[r2SCAN+rVV10] Mo(CO)6 on CH3-terminated Si(111), all top-layer Si dangling bonds capped by CH3, undissociated, 0.87 molecules/nm²: shortest nonbonded distance from adsorbate O to surface H = 2.74 Å
[r2SCAN+rVV10] O2 on an amorphous Si2N2O substrate functionalized with NH2 (1.7/nm²), OH (3.4/nm²) and NH (3.4/nm²), undissociated, 0.85 molecules/nm² (remark: one small patch, and a learned potential made the glass; the surface is metastable, as it has a lower form; at best metastable, as a reacted form is lower in r2SCAN+rVV10): shortest nonbonded distance from adsorbate O to surface H = 2.51 Å, largest change in O-O bond length on adsorption = 0.000 Å
[r2SCAN+rVV10] Si(nPr)(OMe)3 adsorbed on amorphous SiO2 with 4.1 Si-CH3 per nm², coverage 0.69 per nm², intact (remark: one small patch, and a learned potential made the glass): shortest nonbonded distance from adsorbate O to surface H = 2.36 Å
[r2SCAN+rVV10] acetylacetone (enol) adsorbed on TiN(111), with a full layer of NH in the places of the next N, undissociated, 1.08 molecules/nm² (remark: an idealized termination): shortest nonbonded distance from adsorbate O to surface H = 2.39 Å
[r2SCAN+rVV10] O2 adsorbed on β-Si3N4(0001) carrying 6.0 F atoms and 6.0 NH groups per square nanometre, undissociated, 0.67 molecules/nm²: shortest nonbonded distance from adsorbate O to surface H = 2.50 Å, largest change in O-O bond length on adsorption = 0.000 Å